When monoclinic ZrTi3Co2Ge2 in Pm, #6 is calculated with r2SCAN, the volume is 16 Å³/atom.

We ran PBEsol on a tetragonal Co2TlSe2(101) slab in I4/mmm, #139 (7.3 Å thick film) and found that its work function is 4.2 eV.

When manganese-site chromium in cubic TiVWMn in F-43m, #216 (on 1 of 8 sublattice sites) is calculated with r2SCAN-L (remark: doubtful: it includes the strain energy of another functional's geometry), the substitution energy is 0.4 eV.

When a neutral lead monovacancy (site 2 of 2) in monoclinic Pb2HfTiO6 in Cm, #8 (calculated in a cell of 30 atoms) is calculated with HSE06, the theoretical widest gap near the Fermi level is 3.874 eV and the theoretical gap between filled and empty levels is 0.000 eV.

When Al2S2Se in C2/m is calculated with MS2, the theoretical band gap is 2.4 eV.

When indium-site niobium in ZB indium arsenide (with 25% niobium) is calculated with SCAN, the theoretical gap between filled and empty levels is 0.000 eV.

We ran HSE06 on Pd substituting for Pt in ScPtGe in Pnma (1 in 8) and found that its substitution energy is 0.5 eV.

When a neutral selenium-on-tellurium antisite defect in monoclinic LaAgSeTe in P21/c, #14 (calculated in a cell of 32 atoms) is calculated with GW (G₀W₀@r2SCAN), the theoretical widest gap near the Fermi level is 1.319 eV and the theoretical gap between filled and empty levels is 1.319 eV.

When tetragonal PbTe2 in I4/mcm, #140 is calculated with r2SCAN, the lattice constant a is 7.049 Å and the lattice constant c is 8.165 Å.

When a neutral rhodium monovacancy (site 2 of 5) in tetragonal Rh14CuAl in P4/mmm, #123 (32-atom host supercell, chemical potentials taken from the elemental phases) is calculated with r2SCAN, the defect formation energy is 2.1 eV.

We ran PBEsol on a neutral silver-on-yttrium antisite defect (site 2 of 2) in tetragonal Y3Pd12Ag in P4/mmm, #123 (calculated in a cell of 32 atoms) and found that its density of states within about 0.4 eV of the Fermi level is 0.763 states/eV per atom.

When tetragonal HfNiGe2 in P4/nmm, #129 is calculated with BLYP (remark: doubtful: it includes the strain energy of another functional's geometry), the energy of formation is -0.3 eV/atom.

When tetragonal Y2Ni4CuP3 in P-4m2, #115 is calculated with r2SCAN, the density of states within about 0.4 eV of the Fermi level is 0.512 states/eV per atom.

We ran r2SCAN on the (110) surface of Ba2LaAu in P4mm (8.3 Å film) and found that its mean distance to the nearest neighbour is 3.403 Å, its distance between the film's outermost nuclei is 6.619 Å and its shortest distance between two atoms is 3.005 Å.

When the (010) surface of YWN3 in Ama2 (7.2 Å film) is calculated with HSE06, the theoretical smallest direct gap is 3.067 eV.

When tin-site silicon in A15 Ta3Sn (on 1 of 8 sublattice sites) is calculated with r2SCAN, the substitution energy is -0.8 eV.

We ran PBEsol on zirconium-site sodium in tetragonal ZrAgZn2 in P4/mmm, #123 (on 1 of 8 sublattice sites) and found that its substitution energy is 1.7 eV.

When tetragonal CaSi3 in I4/mmm, #139 is calculated with r2SCAN, the lattice constant a is 7.218 Å and the lattice constant c is 11.38 Å.

We ran LDA on hafnium-site antimony in rhombohedral Ba4HfO6 in R-3c, #167 (on 1 of 4 sublattice sites) and found that its net spin moment of the cell is 0.993 μB and its largest spin moment on one atom is 0.200 μB.

We ran r2SCAN on hexagonal Zr4GaGeC2 in P-6m2, #187 and found that its density of states within about 0.4 eV of the Fermi level is 0.323 states/eV per atom.

When a hexagonal LaPdAs(11-20) slab in P63/mmc, #194 (8.7 Å thick film) is calculated with r2SCAN, the mean distance to the nearest neighbour is 2.676 Å, the distance between the film's outermost nuclei is 6.783 Å and the shortest distance between two atoms is 2.491 Å.

When orthorhombic RbO4Br in Pnma, #62 is calculated with HSE06, the lattice constant a is 9.487 Å, the lattice constant b is 6.196 Å and the lattice constant c is 7.860 Å.

We ran r2SCAN on a neutral manganese monovacancy in tetragonal V3Mn2Co in P4/mmm, #123 (calculated in a cell of 24 atoms) (remark: doubtful) and found that its density of states within about 0.4 eV of the Fermi level is 0.945 states/eV per atom, its spin polarisation near the Fermi level is -7.19 %, its net spin moment of the cell is 1.892 μB and its largest spin moment on one atom is 2.524 μB.

We ran r2SCAN on a monoclinic CoCrP2(001) slab in P21/m, #11 (11.6 Å thick film) (remark: doubtful: the cells may be in different spin or electronic states, so their differences needn't come from the stated change) and found that its surface energy is 2.0 J/m2.